crystal	space group	case	theory	remark	result
Ni2LiSi	Fm-3m	-	PBEsol+DMFT	-	largest long-lived d-shell local moment in the paramagnetic state 0.079 μB; largest instantaneous d-shell magnetic moment 0.955 μB
CoRhMgSi	F-43m	-	PBEsol+DMFT	-	largest long-lived d-shell local moment in the paramagnetic state 0.207 μB; largest instantaneous d-shell magnetic moment 1.344 μB
ordered ScVGe0.5Si0.5	P4mm	As_Ge center, 1 in every 4 substituted	PBEsol+DMFT	-	largest long-lived d-shell local moment in the paramagnetic state 0.272 μB; largest instantaneous d-shell magnetic moment 1.889 μB
isoferroplatinum (Pt3Fe)	-	Hf_Pt center, 1 in every 24 substituted	PBEsol+DMFT	not the ground state	largest long-lived d-shell local moment in the paramagnetic state 2.842 μB; largest instantaneous d-shell magnetic moment 2.994 μB
FePd2Zn	-	(110) film, about 8 Å thick, with In for the outermost Zn	PBEsol+DMFT	-	largest long-lived d-shell local moment in the paramagnetic state 2.868 μB; largest instantaneous d-shell magnetic moment 2.958 μB
PbFeCa2O6	P21/c	Na_Ca center, 1 in every 8 substituted	PBEsol+DMFT	not the ground state	largest long-lived d-shell local moment in the paramagnetic state 3.775 μB; largest instantaneous d-shell magnetic moment 3.910 μB
Mo4Co2NbTa2	C2/m	-	PBEsol+DMFT	-	largest long-lived d-shell local moment in the paramagnetic state 0.614 μB; largest instantaneous d-shell magnetic moment 1.750 μB; QP mass enhancement 1.555
GaCr6As	Pm-3	Si_Ga center, 1 in every 4 substituted	PBEsol+DMFT	-	largest long-lived d-shell local moment in the paramagnetic state 0.193 μB; largest instantaneous d-shell magnetic moment 1.972 μB
CaFeGe2O6	C2/c	(001) surface, 5.2 Å film	PBEsol+DMFT	-	largest long-lived d-shell local moment in the paramagnetic state 3.852 μB; largest instantaneous d-shell magnetic moment 3.877 μB
RhIr6Mo	P-6m2	neutral Rh_Ir center (site 2 of 2), supercell size: 24 atoms	PBEsol+DMFT	-	largest long-lived d-shell local moment in the paramagnetic state 0.126 μB; largest instantaneous d-shell magnetic moment 1.763 μB
cubic BaFeO3	Pm-3m	Mn substituting for Fe, 1 in 7	PBEsol+DMFT	-	largest long-lived d-shell local moment in the paramagnetic state 3.794 μB; largest instantaneous d-shell magnetic moment 3.939 μB
Al3Fe4Si	P4/mmm	In_Al center (14-fold site), 1 in every 12 substituted	PBEsol+DMFT	-	largest long-lived d-shell local moment in the paramagnetic state 0.632 μB; largest instantaneous d-shell magnetic moment 1.740 μB
L12 Pd3Fe	-	-	PBEsol+DMFT	-	largest long-lived d-shell local moment in the paramagnetic state 2.987 μB; largest instantaneous d-shell magnetic moment 3.098 μB
Co2Ir3W	C2/m	-	PBEsol+DMFT	-	largest long-lived d-shell local moment in the paramagnetic state 0.515 μB; largest instantaneous d-shell magnetic moment 1.565 μB; QP mass enhancement 1.510
L12 Pt3Co	-	Li_Pt center, 1 in every 24 substituted	PBEsol+DMFT	-	largest long-lived d-shell local moment in the paramagnetic state 1.615 μB; largest instantaneous d-shell magnetic moment 1.919 μB
RbCrSnSe4	Pm	neutral Se vacancy (site 2 of 4), 28-atom cell	PBEsol+DMFT	-	largest long-lived d-shell local moment in the paramagnetic state 3.885 μB; largest instantaneous d-shell magnetic moment 4.009 μB